Calculated properties

With scalar-relativistic r2SCAN, we obtain for an isolated pair of neutral Hg and Pb atoms (lowest electronic state found, positive if the Pb end is positive) a dipole moment at a separation of 2.8 Å of -1.07 D.